When CaMnAsH in P4/nmm, no. 129 is calculated with GGA-PBEsol, the DOS near EF (about ±0.4 eV) is 0.399 states/eV per atom, the spin polarisation near the Fermi level is -25.04 % and the largest single-site spin moment (m_max) is 1.765 μ_B.

We ran GGA-PBEsol on Zr4Ti7MnV4 in I4mm and found that its density is 5.997 g/cm3, its mean nearest-neighbour (NN) spacing is 2.629 Å, its length of lattice vector a is 6.215 Å, its unit cell dimension c is 13.75 Å, its average distance d_avg from Ti to the 13 nearest atoms is 2.917 Å and its average distance d_avg from Mn to the 13 nearest atoms is 2.817 Å.

We ran r²SCAN+SOC on a (100)-oriented surface of NbW4 in C2/m, no. 12 (d_slab = 6.5 Å) (remark: doubtful: it includes the strain energy of another functional's geometry) and found that its surface energy γ is 3.9 J m⁻².

When Te substituting for Se in Pb4S3Se in Pmmm (1 in 4) is calculated with rVV10, the length of lattice vector a is 4.314 Å, the b-axis length is 6.117 Å, the unit cell dimension c is 8.641 Å, the mean dopant-site bond length (CN = 6) is 3.160 Å and the volume change per atom is 1.218 %.

We ran r²SCAN+D3(BJ) on a neutral aluminum antisite on the rhodium site in RhCu2Al3 in P-3m1, no. 164 (36-atom supercell, elemental reference states) (remark: doubtful) and found that its formation energy is 3.2 eV.

When a (110)-oriented surface of Fe4Al3Si in P4/mmm, no. 123 (d_slab = 9.9 Å) is calculated with MS0, the work function Φ is 4.5 eV.

When MgCdZn4S2Se4 in P1, no. 1 is calculated with r²SCAN-L (remark: doubtful: it includes the strain energy of another functional's geometry), the E_form is -0.9 eV/atom.

When a (100)-oriented surface of Cu8Ge in I4/mmm, no. 139 (d_slab = 3.8 Å) is calculated with vdW-DF3-opt1 (remark: doubtful), the DOS near EF (about ±0.2 eV) is 0.391 states/eV per atom.

When a (110)-oriented surface of WIr2In in P4/mmm, no. 123 (d_slab = 8.1 Å) is calculated with DFT-LDA, the work function Φ is 4.6 eV.

We ran GGA-PBEsol on Mo5Ge3 in C2/c, no. 15 and found that its DOS near EF (about ±0.4 eV) is 0.692 states/eV per atom.

We ran HSE06+D3(BJ) on In4Ga4S3Se5 in P3m1, no. 156 and found that its calculated largest gap near EF is 1.046 eV and its calculated occupied-unoccupied gap is 1.046 eV.

We ran GGA-PBEsol on neutral interstitial barium in cubic perovskite barium tin oxide (40-atom supercell, elemental reference states) and found that its formation energy is 8.4 eV.

When silver on the ruthenium site (site 2 of 4) in Ru2Co4Cu in P3m1, no. 156 (with 25% silver) is calculated with GGA-PBEsol, the DOS near EF (about ±0.4 eV) is 1.085 states/eV per atom, the spin polarisation near the Fermi level is -24.60 %, the net μ_spin per cell is 11.71 μ_B and the largest single-site spin moment (m_max) is 1.685 μ_B.

When a neutral gallium vacancy (site 1 of 6) in Ga6P2AsSb3 in P1, no. 1 (24-atom supercell, elemental reference states) is calculated with r²SCAN+SOC (remark: doubtful: it includes the strain energy of another functional's geometry), the formation energy is 3.1 eV.

When a (110)-oriented surface of CoPtZn2 in Fm-3m, no. 225 (d_slab = 4.2 Å) is calculated with HSE03, the magnetization M is 0.5 μB/atom.

We ran GGA-PBEsol on CsK3H4S2Se2 in P1 and found that its E_form is -0.7 eV/atom.

We ran GGA-PBEsol on K4Li2AlGaP4 in I222 and found that its polycrystalline shear wave velocity is 2.914 km/s and its Debye temperature (elastic) is 339.6 K.

We ran HSE on the (10-10) surface of Sc6RuP2 in P-62m (6.2 Å film) (remark: doubtful: it includes the strain energy of another functional's geometry) and found that its surface energy γ is 0.9 J m⁻².

When TiRu3P2 in Pmc21, no. 26 is calculated with GGA-PBEsol, the Debye temperature (elastic) is 472.8 K.

We ran HSE on a (101)-oriented surface of TiAu2 in I4/mmm, no. 139 (d_slab = 12.7 Å) and found that its magnetization M is 0.4 μB/atom.

When a (110)-oriented surface of V3W6Cr2 in C2/m, no. 12 (d_slab = 12.7 Å) is calculated with GGA-PBEsol, the work function Φ is 4.7 eV.

We ran r²SCAN on a (001)-oriented surface of CaMgIn in Pnma, no. 62 (d_slab = 8.7 Å) and found that its work function Φ is 3.1 eV.

When Nb4VC2N3 in P3m1, no. 156 is calculated with GGA-PBEsol, the DOS near EF (about ±0.4 eV) is 0.489 states/eV per atom.

We ran r²SCAN+rVV10 on Sn substituting for Ge in ScNi9Ge2 in P4/mmm (1 in 8) and found that its substitutional energy is 0.6 eV.